formula & symmetry & system & functional & remark & common logarithm of the equilibrium Cl-to-host atom ratio in solid solution at 100 °C & common logarithm of the equilibrium Cl-to-host atom ratio in solid solution at 400 °C & common logarithm of the equilibrium Cl-to-host atom ratio in solid solution at 800 °C \\
\hline
TiAl & P4/mmm, no. 123 & Cl$_{\mathrm{i}}$ center, in equilibrium with Cl$_{2}$ at 1 bar, compound phases excluded & PBEsol on rescaled r²SCAN geometries & not checked against measurements; run without spin, though r2SCAN would give the crystal moments & -26.8 & -17.1 & -12.5 \\
MoSi$_{2}$ & I4/mmm, no. 139 & Cl$_{\mathrm{i}}$ center, HCl/H$_{2}$ atmosphere at 1 bar per gas, in the absence of compound formation & PBEsol on rescaled r²SCAN geometries & not checked against measurements & -120.1 & -68.9 & -45.1 \\